{"formula": "RuNiSi2", "sg": "P21", "case": "(001) surface, 13.7 Å film", "xc": "LDA", "workfunction [eV]": 4.7}
{"formula": "NiRuSi4", "sg": "P4/mmm, tetragonal", "case": "(101) surface plane, 12.7 Å film", "xc": "GGA-PBEsol", "workfunction [eV]": 5.0}
{"formula": "WTe2", "case": "Sb substituting for W in a sheet, 1 in 12", "xc": "GGA-PBE", "workfunction [eV]": 4.4}
{"formula": "Sr2N", "sg": "R-3m, rhombohedral", "case": "(11-20) surface plane, 5.7 Å film", "xc": "GGA-PBEsol", "workfunction [eV]": 2.3}
{"formula": "TiSTe", "sg": "P3m1, trigonal", "case": "2D slab, 2 layers", "xc": "r²SCAN", "workfunction [eV]": 5.2}
{"formula": "Ga3NSb2", "sg": "I-4m2, tetragonal", "case": "(100) surface plane, 3.9 Å film", "xc": "RPBE", "workfunction [eV]": 4.1}
{"formula": "orthorhombic PtSi", "sg": "Pnma, orthorhombic", "case": "(010) surface plane, 3.6 Å film", "xc": "GGA-PBE", "workfunction [eV]": 5.1, "experiment": "PtSi (Pnma): work function = 5.4 eV (approximate mid-value of reported values)"}
{"formula": "NbTaPdSe6", "sg": "Cm, monoclinic", "case": "2D slab, 1 layer", "xc": "PBE+D3(BJ)", "workfunction [eV]": 5.2}
{"formula": "Sn2Li7", "sg": "Cmmm, orthorhombic", "case": "(110) surface plane, 11.9 Å film", "xc": "GGA-PBE", "workfunction [eV]": 3.4}
{"formula": "OsSb2", "sg": "Pnnm", "case": "(100) surface, 11.9 Å film", "xc": "GGA-PBEsol", "workfunction [eV]": 4.6}
{"formula": "Zn2AgAu", "sg": "Fm-3m, cubic", "case": "(110) surface plane, 8.8 Å film", "xc": "WC", "workfunction [eV]": 4.8}
{"formula": "FeCo2Ni2", "case": "(100) film, about 11 Å thick (on the ordered crystal's own axes)", "xc": "r²SCAN", "workfunction [eV]": 4.6}